DFT results

crystal	symmetry	method	result
monoclinic TiIn$_2$Ge	Pc	r²SCAN	density 6.76 g/cm³; cohesive energy 3.64 eV/atom; states at Fermi level 0.47 per eV per atom
Cu₂RhTiO₆	Pnnm, No. 58	r²SCAN	density 5.89 g/cm³; energy above competing phases 55 meV/atom; cohesive energy 5.03 eV/atom
orthorhombic Al$_2$TiTe$_5$	Cmcm	r²SCAN+rVV10	density 4.65 g/cm³; energy above competing phases 67 meV/atom; cohesive energy 3.69 eV/atom; states at Fermi level 0.24 per eV per atom
Zr2CrAg	P4/nmm	r²SCAN	density 7.42 g/cm³; energy above competing phases 41 meV/atom; cohesive energy 4.47 eV/atom; states at Fermi level 0.66 per eV per atom
monoclinic RhNbF$_8$	C2/m	r²SCAN+rVV10	density 4.70 g/cm³; energy above competing phases 187 meV/atom; cohesive energy 4.53 eV/atom
Ba₃YInSb₄	P2₁2₁2₁, No. 19	r²SCAN	density 5.21 g/cm³; energy above competing phases 67 meV/atom; cohesive energy 3.66 eV/atom
SnNbF6	P21/c	r²SCAN+rVV10	density 4.72 g/cm³; energy above competing phases 53 meV/atom; cohesive energy 4.89 eV/atom
AlGe3MoN5	P-1	r²SCAN	density 5.52 g/cm³; energy above competing phases 26 meV/atom; cohesive energy 4.99 eV/atom; states at Fermi level 0.05 per eV per atom